DFT results

Formula	Symmetry	System	Method	Remark	Result	expt.
Ga1 Ge4 Rh3 Y2	P-4m2, tetragonal	indium at the gallium position, 1 in every 4 substituted	PBEsol	-	near-Fermi-level density of states (DOS, window half-width ≈ 0.4 eV) 0.468 states/eV per atom	-
palladium	R-3m, rhombohedral	(0001) facet, film thickness 6.8 Å	PBEsol	-	specific surface energy 1.64 J/m^2	Pd (fcc, Fm-3m): mean surface energy = 2.1 J/m²
Ca1 Ni1 Si2	P63/mmc, hexagonal	-	PBEsol	without LO-TO splitting	maximum zone-center phonon frequency (no LO-TO splitting) 354 cm^-1	-
I1 N1 U1	P4/nmm, tetragonal	-	HSE06	-	max. atomic spin moment ms 1.933 Bohr magnetons	-
Cu6 Mg1 Zn6	P6/mmm, hexagonal	-	r2SCAN	-	heat of formation -0.08 eV/atom	-
strontium nickelate	P63mc, hexagonal	(10-10) facet, film thickness 4.6 Å	HSE06	-	valence band maximum below the vacuum level 5.33 eV	-
Bi3InSe6	Cmc21	Sn substituting for In, 1 in 4	LDA	doubtful: it includes the strain energy of another functional's geometry	ΔE_sub 0.84 eV	-
Bi1 P1 Sc2	R-3m, rhombohedral	-	r2SCAN	-	near-Fermi-level density of states (DOS, window half-width ≈ 0.2 eV) 0.291 states/eV per atom; avg. Fermi velocity vF 5.299 10⁵ m/s	-
Rh8 Sb2 Zr1	Immm, orthorhombic	-	PET-OMAD-S (machine-learned potential)	-	bulk modulus B0 189 GPa	-
La3SnSb2	Immm	-	r2SCAN	-	near-Fermi-level density of states (DOS, window half-width ≈ 0.4 eV) 0.561 states/eV per atom	-
CoPt5Ni4	P4/mmm	(110) surface, 5.7 Å film	HSE06	-	calculated bandgap 0.00 eV	-
Ga5P4Sb	I-4	-	PBEsol	without LO-TO splitting	maximum zone-center phonon frequency (no LO-TO splitting) 375 cm^-1	-
Co3 Fe1 Ga4	P4/mmm, tetragonal	aluminum at the gallium position (next to 4 Co and 4 Fe), 6.25% Al doping	r2SCAN	doubtful	a-axis lattice constant 2.834 Å; c-axis lattice parameter 11.92 Å; ⟨d⟩ from the doped site to its 8 NNs 2.540 Å; volumetric strain based on volume per atom -0.077 %	-
C1 Hf2 Mg1	R-3m, rhombohedral	-	PBEsol	-	near-Fermi-level density of states (DOS, window half-width ≈ 0.4 eV) 0.455 states/eV per atom	-
Ga1 Pt1 Sc1	Pnma, orthorhombic	-	PET-MAD-S 1.6 (machine-learned potential)	-	atomic volume 17.3 A^3/atom	-
Mo1 S2 Se2 W1	P2/m, monoclinic	nanosheet, thickness of 2 layers	MS1	-	valence band maximum below the vacuum level 4.84 eV	-
Sb2 Sc3 Te1	-	(010)-oriented film, t_film ≈ 12 Å, surface ∥ parent {110}_cubic	r2SCAN	-	work function Φ 4.01 eV	-
Ge6 Mo2 Nb1 Si2 W1	Imm2, orthorhombic	-	revTPSS	doubtful: it includes the strain energy of another functional's geometry	ΔE_mix vs. Amm2 WMoSiGe3 and Amm2 NbMoSiGe3 0.246 meV per atom	-
Ra1 S3 Sr2	P-3m1, trigonal	neutral vacant radium site, pure-element reservoirs, 24-atom supercell	LDA	-	formation enthalpy 6.92 eV	-
B4 Y1 Zr1	P6/mmm, hexagonal	(11-20) facet, film thickness 4.8 Å	HSE06	-	work function Φ 3.58 eV	-
BaZn2Bi2	P-3m1	-	PBEsol	without LO-TO splitting	maximum zone-center phonon frequency (no LO-TO splitting) 144 cm^-1	-
Ga6NP4As	R3	-	PET-OMAD-S (machine-learned potential)	-	Hill shear modulus 48.09 GPa; aggregate Young's modulus Y (VRH) 121.4 GPa; C11 154.3 GPa; C12 60.52 GPa; C13 37.97 GPa; C33 183.5 GPa	-
post-perovskite magnesium metagermanate	-	ruthenium at the germanium position, 1 in every 6 substituted	r2SCAN	-	calculated electronic gap between occupied and empty levels 0.950 eV	-
La1 O8 Sc1 Ta2	P2, monoclinic	-	LAK	-	calculated bandgap 4.67 eV	-